Calculated properties

Ti2NbBi in P42/mmc by a sum over the Fermi surface (r2SCAN on LDA's structure, without spin-orbit coupling) → average Drude plasma frequency 3.49 eV, ω_p,min over all directions 3.35 eV, largest principal plasma frequency 3.55 eV, a-axis plasma frequency 3.55 eV, intraband plasma frequency for b-axis polarisation 3.55 eV, ħω_p,c 3.35 eV
In2SnSe in I-42d by HSE06+D3 → formation energy -0.22 eV/atom
Sr2LaO3 in Immm by DFT-r2SCAN → total magnetic moment per atom 0.00 μB/atom
La3BiO(211) surface in Pm-3m by r2SCAN+rVV10 → specific surface energy 1.01 J m⁻²
Bi3SbSe6 in R3m by DFT-HSE06 → calculated bandgap 0.68 eV
CaCdZn2O4(102) surface in I-42m by DFT-r2SCAN → specific surface energy 0.90 J m⁻²
Cu3TaSe3S in R3m by DFT-HSE06 → calculated E_g^dir 3.06 eV
diniobium carbide in P-3m1 by r2SCAN+D4, with independent particles → extinction coefficient κ of the film at a wavelength of 193 nm 2.34, film n at 193 nm 1.66
CuHgTeI in Pmma by DFT-r2SCAN → bulk modulus B 28 GPa
Cr4SiSe8 in F-43m by r2SCAN+U → mass per unit volume 5.05 g/cm^3, E_compound − E_competing phases 41 meV atom⁻¹
Hf4ZrN6(10-1) surface in C2/m by DFT-r2SCAN → electron work function 2.50 eV
TlSmTe2 in R-3m by r2SCANh (remark: 4f levels left out) → calculated bandgap 1.28 eV